Calculated properties

According to HSE06, Sr₃Sb₂O₈ in No. 166 (-1% isotropic strain within the (0001) plane) has a calculated Eg (direct) of 4.471 eV.

At the LDA level, AlScMgTe₄ in No. 82 (uniaxial [110] strain of -0.5%) shows a calculated Eg (direct) of 1.533 eV.

According to PBEsol, ZnS (zinc sulphide) in No. 136 has a calculated Eg (direct) of 2.239 eV. In experiments on ZnS (zincblende, F-43m), the band gap is 3.8 eV (direct).

According to r2SCAN+rVV10, Al₂Ge₂TeSe in No. 10 has a calculated Eg (direct) of 1.250 eV.

According to HSE06, Pb₃Be₂S₃Se₂ in No. 44 has a calculated Eg (direct) of 0.269 eV.

At the PBEsol level, Mo₄ZrHfO₁₆ in No. 5 (-1% isotropic strain within the (001) plane) shows a calculated Eg (direct) of 2.960 eV.

According to evGW0@r2SCAN, Nb₃SbO₈F₄ in No. 25 has a calculated Eg (direct) of 4.108 eV.

According to PBE0-1/3, ZrHfSr₂F₁₂ in No. 21 (cell parameters taken from Ba₂HfZrF₁₂) has a calculated Eg (direct) of 10.47 eV.